First-principles data

SrAs (P-6m2) by DFT-PBEsol → magnetization M 0.00 μB per atom